Calculated properties

Rb3As2Br9 [P-3m1] was studied in r2SCAN+rVV10, where its rubidium 4p occupation number per atom equals 6.0, its Rb 4p-band center vs. VBM (occupied states) equals -9.99 eV, its arsenic 4s occupation number per atom equals 1.9, its As 4s-band center vs. VBM (occupied states) equals -9.79 eV, its arsenic 4p occupation number per atom equals 2.4 and its bromine 4p occupation number per atom equals 5.4.

GaRuFeMn [Cm] was studied in r2SCAN meta-GGA, where its manganese 3d occupation number per atom equals 5.6, its manganese 3d band centre (filled states only, Fermi level at zero) equals -2.68 eV, its iron 3d occupation number per atom equals 6.7, its iron 3d band centre (filled states only, Fermi level at zero) equals -2.76 eV, its ruthenium 4d occupation number per atom equals 7.5 and its ruthenium 4d band centre (filled states only, Fermi level at zero) equals -2.50 eV.

Au<sub>5</sub>BaGe<sub>2</sub> [Immm] was studied in r2SCAN meta-GGA, where its barium 5p occupation number per atom equals 6.0, its barium 5p band centre (filled states only, Fermi level at zero) equals -13.56 eV, its gold 5d occupation number per atom equals 9.7, its gold 5d band centre (filled states only, Fermi level at zero) equals -4.50 eV, its germanium 4s occupation number per atom equals 1.7 and its germanium 4s band centre (filled states only, Fermi level at zero) equals -8.75 eV.

UCsO<sub>3</sub>Br [P2<sub>1</sub>/m] was studied in r2SCAN+rVV10, where its cesium 5p occupation number per atom equals 6.0, its Cs 5p-band center vs. VBM (occupied states) equals -6.46 eV, its uranium 6d occupation number per atom equals 1.7, its U 6d-band center vs. VBM (occupied states) equals -3.32 eV, its uranium 5f occupation number per atom equals 2.6 and its U 5f-band center vs. VBM (occupied states) equals -1.94 eV.

Within r2SCAN meta-GGA, InScTeO<sub>6</sub> [P-31c] is found to have a scandium 3d occupation number per atom of 1.1, a Sc 3d-band center vs. VBM (occupied states) of -2.54 eV, an indium 5s occupation number per atom of 0.5, an In 5s-band center vs. VBM (occupied states) of -5.06 eV, an indium 5p occupation number per atom of 0.7 and an In 5p-band center vs. VBM (occupied states) of -3.53 eV.

Within r2SCAN+rVV10, Ag<sub>3</sub>SrSe<sub>3</sub> [R-3] is found to have a silver 4d occupation number per atom of 9.8, a silver 4d band centre (filled states only, Fermi level at zero) of -3.56 eV, a selenium 4p occupation number per atom of 5.0 and a selenium 4p band centre (filled states only, Fermi level at zero) of -2.32 eV.

Within r2SCAN+rVV10, C<sub>13</sub>H<sub>6</sub>HgN<sub>4</sub>OS<sub>2</sub> [C2/c] is found to have a nitrogen 2p occupation number per atom of 3.5, a N 2p-band center vs. VBM (occupied states) of -3.15 eV, a hydrogen 1s occupation number per atom of 0.7, a H 1s-band center vs. VBM (occupied states) of -5.67 eV, a sulfur 3p occupation number per atom of 4.3 and a S 3p-band center vs. VBM (occupied states) of -2.46 eV.

Y2Cr2Ni15 [R-3m] was studied in r2SCAN meta-GGA, where its yttrium 4d occupation number per atom equals 2.3, its yttrium 4d band centre (filled states only, Fermi level at zero) equals -2.81 eV, its chromium 3d occupation number per atom equals 5.1, its chromium 3d band centre (filled states only, Fermi level at zero) equals -2.25 eV, its nickel 3d occupation number per atom equals 8.8 and its nickel 3d band centre (filled states only, Fermi level at zero) equals -2.09 eV.